Ba2 Ga1 O6 Sb1 (space group Fm-3m) by the Wannier-Mott model (on r2SCAN's masses and permittivity) (remark: by the Wannier-Mott model) -> computed binding energy of the exciton associated with the optical gap 0.10 eV
Na4ZnPCl3 (space group P63/mmc) by the Wannier-Mott model (on r2SCAN's masses and permittivity) (remark: by the Wannier-Mott model) -> computed binding energy of the exciton associated with the optical gap 0.13 eV
Ga1 S2 Y1 (space group R3m) by the Wannier-Mott model (on r2SCAN's masses and permittivity) (remark: by the Wannier-Mott model) -> computed binding energy of the exciton associated with the optical gap 0.12 eV
NaGaOSe (space group P63/m) by the Wannier-Mott model (on r2SCAN's masses and permittivity) (remark: by the Wannier-Mott model) -> computed binding energy of the exciton associated with the optical gap 0.37 eV